Computed values

| crystal | symmetry | case | theory | result |
|---|---|---|---|---|
| Cu5SnPb | P4/mmm | - | PBEsol+D3 | calculated E_g 0.0 eV |
| TaTiRuO6 | #102 | -1.5% biaxial strain in (001), no Poisson relaxation | PET-OMat-S (machine-learned potential) | strain energy 7.838 meV/atom; average in-plane normal stress (+ tensile, − compressive) -7.832 GPa |
| Au2NiFe | #99 | - | r2SCAN | near-Fermi-level density of states (DOS, window half-width ≈ 0.2 eV) 0.567 states/eV per atom; mean Fermi velocity ⟨v_F⟩ 4.230 10⁵ m/s; spin polarisation in the vicinity of the Fermi level -55.45 %; maximum local spin moment 3.140 μB |
| Ca6SO2Br6 | #162 | fixed Ca6SO2Cl6 cell | SevenNet-l3i5+D3(BJ) (machine-learned potential) | bulk modulus B 59 GPa |
| Pt4NiAg | P4/mmm | spins alternating (110) planes | PBEsol | maximum local spin moment 0.001 μB; total energy minus that of the run with ferromagnetic starting moments 42.93 meV per Ni atom |
| Pd3CoMn2 | #65 | - | SevenNet-l3i5 (machine-learned potential) | lowest zone-centre optic mode frequency (negative when imaginary) 62.39 cm-1 |
| C10H10FeN4O10 | #2 | at 3 GPa | rev-vdW-DF2+SOC | maximum local spin moment 3.571 μB; maximum magnitude of the site-projected orbital moment 0.167 μB |
| Pt5Cr | #6 | +1.2% axial strain in the [010] direction | PBEsol | near-Fermi-level density of states (DOS, window half-width ≈ 0.4 eV) 1.251 states/eV per atom; maximum local spin moment 2.490 μB; strain energy 1.842 meV/atom; σ (uniaxial, tension positive) 3.275 GPa |